Calculated properties

formula; space group; case; theory; remark; result
BaSrSi4; P6/mmm; on the lattice of BaCaSi4; LDA; -; density of states within about 0.4 eV of the Fermi level 0.486 states/eV per atom
SbAl4PAs4; Imm2; at 6 GPa; r²SCAN+rVV10; -; density of states within about 0.2 eV of the Fermi level 0.277 states/eV per atom
ZrGa; Cmcm, #63; -; HISS; -; theoretical band gap 0.00 eV
Ca3IrO6; Fm-3m, #225; -; SCAN; doubtful: a missing or small moment may come from starting with too little spin, or none; net magnetic moment 0.00 μB/atom
CrRu3; Pm-3m, #221; uniaxial strain ∥ [001]: +2.4%; LDA; -; "density of states within about 0.2 eV of the Fermi level 1.106 states/eV per atom; mean Fermi velocity 4.244 10⁵ m/s"
FeMn2S4; C2/m, #12; -; SevenNet-l3i5 (machine-learned potential); -; "shear modulus (Hill average) 56.53 GPa; Young's modulus (Hill average) 142.5 GPa; Poisson's ratio (Hill average) 0.261; longitudinal speed of sound in a polycrystal 5.744 km/s; transverse speed of sound in a polycrystal 3.268 km/s; elastic Debye temperature 457.9 K"
Fe3GaCd2; P4/mmm, #123; -; PBEsol; doubtful; lattice constant c 11.46 Å
LiLuNiPb; F-43m, #216; -; HSE06; -; "theoretical smallest direct gap 0.964 eV; hole mass (harmonic mean over directions) 0.182 m_e"
ZnSb2; P-3m1; on the lattice of CdSb2; r²SCAN+D4; -; "density of states within about 0.2 eV of the Fermi level 0.385 states/eV per atom; mean Fermi velocity 8.863 10⁵ m/s"
C6H5BrN2; P-1, #2; P = 4 GPa; HSE06+D3; -; theoretical band gap 2.81 eV
C7H11NO5; P-1, #2; +2% [010] uniaxial strain, lateral dimensions fixed; HSE06+D3(BJ); -; theoretical band gap 3.91 eV
C4HN5; P2_1/c, #14; -; HSE06+D3(BJ); -; "theoretical smallest direct gap 5.161 eV; hole mass (harmonic mean over directions) 4.729 m_e"